the gas-phase ion-pair formation e⁻ + SiF3(NEt2) → SiF2(NEt2)⁺ + F⁻ + e⁻ was studied in ωB97M-V//ωB97X-D3(BJ) (remark: not checked against measurements), where its thermochemical threshold at 0 K equals 10.51 eV. gaseous CrH (name: chromium monohydride) was studied in ωB97X-D3(BJ), where its Hirshfeld charge on Cr equals 0.22 e, its Hirshfeld charge on H equals -0.22 e, its Cr Hirshfeld spin population equals 5.02 and its H Hirshfeld spin population equals -0.02. Within r2SCAN meta-GGA, an O atom (bonded to 1 In, 1 Ga and 2 Zn; 3.25 Å from the defect) at interstitial H (charge +1; as a hydroxyl; nearest metals In at 2.3 Å, In at 2.6 Å, Zn at 2.6 Å, In at 2.6 Å and In at 2.8 Å) in amorphous In-Ga-Zn oxide (In:Ga:Zn = 4:1:1) (remark: such values missed their lab check; a learned potential made the glass) is found to have a ¹⁷O NMR quadrupolar coupling parameter C_Q of 3.74 MHz and a η_Q of 0.57. An O atom (bonded to 1 In, 1 Ga and 2 Zn; 3.14 Å from the defect) at an O vacancy (charge 0; the missing O was bonded to 1 Ga and 2 Zn; nearest metals Zn at 1.5 Å, Ga at 1.7 Å, Zn at 1.9 Å, Zn at 3.2 Å and Zn at 3.5 Å) in a-InGaZnO4 cooled at a rate of 3 × 10¹² K/s was studied in r2SCAN meta-GGA (remark: not checked against measurements; a learned potential made the glass; with the core hole its sign may differ), where its O 1s binding energy shift in the initial-state approximation, relative to the O mean in the pristine film equals 0.58 eV and its O 1s binding energy shift without final-state effects, relative to the same atom in the absence of the defect equals -0.06 eV. Within HISS, C_O + F near the interface of amorphous Al2O3 on amorphous InGaZnO4 (1.2 Å into the amorphous InGaZnO4 from interface 1) (remark: one site in one model; a metastable level in HSE06; the glass itself may hold the carrier; includes a wider rearrangement of the stack; the same calculation in HSE06 missed its lab check) is found to have an E(+2/+1) − E_V, with E_V of amorphous InGaZnO4 of 3.32 eV. the overall ALD reaction Mo(CH2CHCH2)4(g) + 24 N2O(g) → Mo(s) + 12 CO2(g) + 10 H2(g) + 24 N2(g) was studied in RPBE//rev-vdW-DF2 (remark: this method missed its lab check, putting depositions too far uphill), where its reaction energy (electronic) equals -57.41 eV, its free energy change of the reaction at 200 °C, 1 bar of each gas equals -74.28 eV, its free energy change of the reaction at 300 °C, 1 bar of each gas equals -77.20 eV and its free energy change of the reaction at 400 °C, 1 bar of each gas equals -80.19 eV. Within DLPNO-CCSD(T)/CBS//B3LYP-D4 plus ωB97M-V/SMD solvation with no outer waters, the substitution step from [Sb(HO2)2(OH)4]⁻ to [Sb(HO2)3(OH)3]⁻ in water (H2O2 consumed, H2O released) (ligand, in any protonation state: peroxide) (remark: not checked against measurements, and ωB97M-V/SMD's mean absolute error on binding constants is 8.1 log units) is found to have a log K_eq at 25 °C of -1.8. Within TASK, an O vacancy with added H near the interface of SiO2 on the polar faces of GaN (0.7 Å into the amorphous SiO2 from interface 1, the Ga face, (0001), of GaN against SiO2) (remark: one site in one model; shallow levels aren't counted; the passivant doesn't stay bonded at the defect; includes a wider rearrangement of the stack) is found to have a most stable defect charge state with the Fermi energy at the valence-band maximum of GaN of 3 e and a q(E_F = E_CBM), GaN of -1 e. Within r2SCAN on r2SCAN+rVV10 geometries, a surface Cu atom (bonded to 9 Cu, and to C and Ru of the adsorbate; 0.1 Å above the adsorbate-free surface's top heavy atom; one of 2 alike) beside reacted tricarbonyl(1,3-cyclohexadiene)ruthenium (split into C8H8O2Ru (on Cu) and CO (on Cu)) on adsorbate-free Cu (111) facet (coverage 1.14 per nm²) (remark: other products may be lower) is found to have a ground-state Bader charge of Cu of 0.07 e, a q_Bader(Cu) with the core hole (hole charge included) of 0.58 e and a highest minus lowest initial-state Cu 2p3/2 core-level shift (CLS) among like atoms of 0.07 eV. Within B2GP-PLYP-D3(BJ)//ωB97X-D3(BJ), the gas-phase DEA channel Mo(CO)2(NH3) + e⁻ → Mo(CO)2⁻ + NH3 (remark: not checked against measurements; a ground state's spin is unsure) is found to have a thermochemical threshold at 0 K of 0.11 eV. Within r2SCAN+rVV10, nitrogen atom adsorbed on the clean (100) facet of MgO (coverage 0.71 per nm²) is found to have a deformation energy of the substrate of 0.72 eV, an E_int between the deformed adsorbate and surface of -1.65 eV, a nonlocal correlation contribution to the adsorption energy (dispersion) of -0.09 eV, a zero-point energy change upon adsorption (ΔZPE) of 0.08 eV and an ω_max of the adsorbate (harmonic) of 887 cm⁻¹. Within B2GP-PLYP-D3(BJ)//ωB97X-D3(BJ), the gas-phase ion-pair formation e⁻ + PbF4 → PbF3⁺ + F⁻ + e⁻ (remark: not checked against measurements) is found to have a thermochemical threshold at 0 K of 10.53 eV.